Computed values

[r²SCAN+rVV10] Cs₃ThNp₂Se₆ in C2/m: DOS at E_F with SOC = 0.36 per eV per atom
[r²SCAN] Y₈Sn₅Sb in I-4: DOS at E_F with SOC = 0.67 per eV per atom
[r²SCAN] TiTa₂Sb in Ama2: DOS at E_F with SOC = 1.06 per eV per atom
[r²SCAN] Ba₄PtAg₂ in C2/m: DOS at E_F with SOC = 0.58 per eV per atom
[r²SCAN+rVV10] MnSeAt in Pmmn: DOS at E_F with SOC = 0.58 per eV per atom
[r²SCAN+rVV10] TaTeSe in P21/m: DOS at E_F with SOC = 0.52 per eV per atom
[r²SCAN] La₂Pt₉Al in Cmmm: DOS at E_F with SOC = 0.50 per eV per atom, cohesion energy calculated with SO coupling = 5.74 eV/atom
[r²SCAN] MoAlSb in I4mm: DOS at E_F with SOC = 0.09 per eV per atom
[r²SCAN] AuSn2 in R-3m: DOS at E_F with SOC = 0.39 per eV per atom
[r²SCAN+rVV10] La7BiSb2N2 in I4/mmm: DOS at E_F with SOC = 0.85 per eV per atom
[r²SCAN] Pd₂PtAg in R-3m: DOS at E_F with SOC = 1.05 per eV per atom
[r²SCAN] BaZn₂Sn₂ in I4/mmm: DOS at E_F with SOC = 0.23 per eV per atom
[r²SCAN] MgCoSb in P4/nmm: DOS at E_F with SOC = 0.45 per eV per atom
[r²SCAN] Ba₂Rh₆SnAs in R-3: DOS at E_F with SOC = 0.97 per eV per atom
[r²SCAN] MoPt₂Ge₃ in Pmc2₁: DOS at E_F with SOC = 0.22 per eV per atom
[r²SCAN] Sc₄AlC₂Sb in P-6m2: DOS at E_F with SOC = 0.27 per eV per atom
[r²SCAN] Mg3PtGa3Si2 in P-62m: DOS at E_F with SOC = 0.17 per eV per atom
[r²SCAN+U+rVV10] KHgFe2I8 in P-1: DOS at E_F with SOC = 0.36 per eV per atom
[r²SCAN] LaTaNbGe₂ in I-4m2: DOS at E_F with SOC = 0.33 per eV per atom
[r²SCAN] Ba₃Pt₄In₂Ga₂ in P-3m1: DOS at E_F with SOC = 0.52 per eV per atom
[r²SCAN] Hf₃RhIr₂ in P4/mmm: DOS at E_F with SOC = 0.64 per eV per atom, cohesion energy calculated with SO coupling = 6.95 eV/atom
[r²SCAN] tantalum diantimonide in I4/mcm: DOS at E_F with SOC = 0.59 per eV per atom
[r²SCAN] Hf4InGaN2 in P-6m2: DOS at E_F with SOC = 0.26 per eV per atom
[r²SCAN] ScHfGaGe₃ in Amm2: DOS at E_F with SOC = 0.37 per eV per atom
[r²SCAN] MgZrIrPt in I-4m2: DOS at E_F with SOC = 0.28 per eV per atom, cohesion energy calculated with SO coupling = 5.61 eV/atom
[r²SCAN] Cu₃Au₃Zn in P6₃/m: DOS at E_F with SOC = 0.27 per eV per atom
[r²SCAN+U+rVV10] Tl3Cu2MnBr9 in P-3m1: DOS at E_F with SOC = 0.18 per eV per atom
[r²SCAN] YTiAu₄ in P4/mmm: DOS at E_F with SOC = 0.39 per eV per atom
[r²SCAN] Co₂RuIr in I-4m2: DOS at E_F with SOC = 1.14 per eV per atom, cohesion energy calculated with SO coupling = 5.33 eV/atom
[r²SCAN] MgCrIr₄Ga₂ in P4/mmm: DOS at E_F with SOC = 0.21 per eV per atom
[r²SCAN] Sc₃AuC in I4/mcm: DOS at E_F with SOC = 0.88 per eV per atom
[r²SCAN] TaAl12 in Im-3: DOS at E_F with SOC = 0.53 per eV per atom, cohesion energy calculated with SO coupling = 3.94 eV/atom